Computed values

formula; space group; theory; theoretical band gap of the monolayer [eV]
PbSb2Po4; R-3m; DFT-HSE06; 0.54
RbK(NH2)2; Pm; DFT-HSE06; 3.28